DFT results

formula	space group	system	method	average nearest-neighbor distance ⟨d$_{NN}$⟩ [angstrom]	extent of the slab's atomic coordinates along the surface normal [angstrom]	min. internuclear distance [angstrom]
Cu2Sb-type AlGeMn	P4/nmm, no. 129	(001) surface plane, 11.7 Å film	PBEsol	2.556	9.473	2.521
BrMg$_2$P	R3m, no. 160	(11-20) surface plane, 4.2 Å film	PBE	2.449	2.865	2.383